First-principles data

At the r2SCAN+SOC + Boltzmann transport with a constant mean free path level, YNi3Ga2 (P6/mmm) (r2SCAN structure) (remark: the same calculation in r2SCAN missed its lab check; the mean Hall coefficient's sign depends on the scattering that is assumed; so anisotropic that a polycrystal's value can lie far from the mean) shows an ordinary R$_{H}$ at 295 K (H ∥ a, low-field limit, negative if electron-like) of -2.21 ×10⁻¹⁰ m³/C, a normal Hall coefficient at 295 K in a weak magnetic field parallel to c (negative for n-type conduction) of -4.26 ×10⁻¹⁰ m³/C and a directionally averaged low-field Hall coefficient R$_{0}$ at T = 295 K of -2.89 ×10⁻¹⁰ m³/C. According to r2SCAN + Boltzmann transport with a constant mean free path, hexagonal Ni1 P1 Pd1 (P$\bar{6}$2m) (r2SCAN structure) (remark: this method missed its lab check; a component's sign depends on the scattering that is assumed) has an ordinary R$_{H}$ at 295 K (H ∥ a, low-field limit, negative if electron-like) of 1.11 ×10⁻¹⁰ m³/C, a normal Hall coefficient at 295 K in a weak magnetic field parallel to c (negative for n-type conduction) of 1.13 ×10⁻¹⁰ m³/C and a directionally averaged low-field Hall coefficient R$_{0}$ at T = 295 K of 1.12 ×10⁻¹⁰ m³/C. According to HSE06 + Boltzmann transport with a constant mean free path, CaPtSb (Pnma) (r2SCAN structure, axes b < a < c) (remark: the same calculation in r2SCAN missed its lab check; a component's sign depends on the scattering that is assumed; so anisotropic that a polycrystal's value can lie far from the mean) has an ordinary R$_{H}$ at 295 K (H ∥ a, low-field limit, negative if electron-like) of 5.79 ×10⁻¹⁰ m³/C, a weak-field ordinary Hall coefficient at 295 K with the magnetic field along the b axis of -1.82 ×10⁻¹⁰ m³/C, a normal Hall coefficient at 295 K in a weak magnetic field parallel to c (negative for n-type conduction) of 3.31 ×10⁻¹⁰ m³/C and a directionally averaged low-field Hall coefficient R$_{0}$ at T = 295 K of 2.42 ×10⁻¹⁰ m³/C. At the r2SCAN+SOC + Boltzmann transport with a constant relaxation time level, rhombohedral Ir3 La1 (R$\bar{3}$m) (r2SCAN structure) (remark: the same calculation in r2SCAN missed its lab check on Hall coefficients for a constant mean free path) shows an ordinary R$_{H}$ at 295 K (H ∥ a, low-field limit, negative if electron-like) of 5.46 ×10⁻¹⁰ m³/C, a normal Hall coefficient at 295 K in a weak magnetic field parallel to c (negative for n-type conduction) of 1.98 ×10⁻¹⁰ m³/C and a directionally averaged low-field Hall coefficient R$_{0}$ at T = 295 K of 4.30 ×10⁻¹⁰ m³/C. According to HSE06 + Boltzmann transport with a constant relaxation time, filled skutterudite Co$_{4}$SnSb$_{12}$ (r2SCAN structure) (remark: the same calculation in r2SCAN missed its lab check on Hall coefficients for a constant mean free path) has an ordinary R$_{H}$ (295 K, B → 0) of -3.30 ×10⁻¹⁰ m³/C. At the HSE06 + Boltzmann transport with a constant relaxation time level, Pt2Si (I4/mmm) (r2SCAN structure) (remark: the same calculation in r2SCAN missed its lab check on Hall coefficients for a constant mean free path; the mean Hall coefficient's sign depends on the scattering that is assumed; so anisotropic that a polycrystal's value can lie far from the mean) shows an ordinary R$_{H}$ at 295 K (H ∥ a, low-field limit, negative if electron-like) of -0.692 ×10⁻¹⁰ m³/C, a normal Hall coefficient at 295 K in a weak magnetic field parallel to c (negative for n-type conduction) of 0.705 ×10⁻¹⁰ m³/C and a directionally averaged low-field Hall coefficient R$_{0}$ at T = 295 K of -0.227 ×10⁻¹⁰ m³/C. According to HSE06 + Boltzmann transport with a constant mean free path, orthorhombic Cu1 Sn1 Zr1 (Pnma) (r2SCAN structure, axes b < a < c) (remark: the same calculation in r2SCAN missed its lab check; so anisotropic that a polycrystal's value can lie far from the mean) has an ordinary R$_{H}$ at 295 K (H ∥ a, low-field limit, negative if electron-like) of 16.1 ×10⁻¹⁰ m³/C, a weak-field ordinary Hall coefficient at 295 K with the magnetic field along the b axis of 4.83 ×10⁻¹⁰ m³/C, a normal Hall coefficient at 295 K in a weak magnetic field parallel to c (negative for n-type conduction) of -2.44 ×10⁻¹⁰ m³/C and a directionally averaged low-field Hall coefficient R$_{0}$ at T = 295 K of 6.16 ×10⁻¹⁰ m³/C. At the LAK + Boltzmann transport with a constant mean free path level, ZrNbP (Pnma) (r2SCAN structure, axes b < a < c) (remark: the same calculation in r2SCAN missed its lab check) shows an ordinary R$_{H}$ at 295 K (H ∥ a, low-field limit, negative if electron-like) of -3.64 ×10⁻¹⁰ m³/C, a weak-field ordinary Hall coefficient at 295 K with the magnetic field along the b axis of -1.81 ×10⁻¹⁰ m³/C, a normal Hall coefficient at 295 K in a weak magnetic field parallel to c (negative for n-type conduction) of -6.82 ×10⁻¹⁰ m³/C and a directionally averaged low-field Hall coefficient R$_{0}$ at T = 295 K of -4.09 ×10⁻¹⁰ m³/C. According to LAK + Boltzmann transport with a constant relaxation time, Sr5Sn3 (I4/mcm) (r2SCAN structure) (remark: the same calculation in r2SCAN missed its lab check on Hall coefficients for a constant mean free path; the structure isn't fully relaxed; its Fermi surface is small, so slight doping could change this greatly; a component's sign depends on the scattering that is assumed) has an ordinary R$_{H}$ at 295 K (H ∥ a, low-field limit, negative if electron-like) of -646 ×10⁻¹⁰ m³/C, a normal Hall coefficient at 295 K in a weak magnetic field parallel to c (negative for n-type conduction) of -457 ×10⁻¹⁰ m³/C and a directionally averaged low-field Hall coefficient R$_{0}$ at T = 295 K of -583 ×10⁻¹⁰ m³/C. At the LAK + Boltzmann transport with a constant mean free path level, tetragonal Cu2 Lu1 Si2 (I4/mmm) (r2SCAN structure) (remark: the same calculation in r2SCAN missed its lab check) shows an ordinary R$_{H}$ at 295 K (H ∥ a, low-field limit, negative if electron-like) of 2.37 ×10⁻¹⁰ m³/C, a normal Hall coefficient at 295 K in a weak magnetic field parallel to c (negative for n-type conduction) of 0.893 ×10⁻¹⁰ m³/C and a directionally averaged low-field Hall coefficient R$_{0}$ at T = 295 K of 1.88 ×10⁻¹⁰ m³/C. At the r2SCAN + Boltzmann transport with a constant mean free path level, hexagonal Rh2 Si1 Y1 (P6$_{3}$/mmc) (r2SCAN structure) (remark: this method missed its lab check; a component's sign depends on the scattering that is assumed; the bands' parts of the mean Hall coefficient nearly cancel, so unequal scattering could change even its sign; so anisotropic that a polycrystal's value can lie far from the mean) shows an ordinary R$_{H}$ at 295 K (H ∥ a, low-field limit, negative if electron-like) of 3.26 ×10⁻¹⁰ m³/C, a normal Hall coefficient at 295 K in a weak magnetic field parallel to c (negative for n-type conduction) of -3.97 ×10⁻¹⁰ m³/C and a directionally averaged low-field Hall coefficient R$_{0}$ at T = 295 K of 0.851 ×10⁻¹⁰ m³/C. According to r2SCAN+SOC + Boltzmann transport with a constant mean free path, C15 YIr$_{2}$ (r2SCAN structure) (remark: the same calculation in r2SCAN missed its lab check; the mean Hall coefficient's sign depends on the scattering that is assumed) has an ordinary R$_{H}$ (295 K, B → 0) of -0.192 ×10⁻¹⁰ m³/C.